DFT results

Hf5Zr3S4 (#8) was studied in DFT (r2SCAN), where its enthalpy of mixing ΔH_mix from the P63/mmc end members Hf2S and Zr2S equals 1.514 meV atom⁻¹.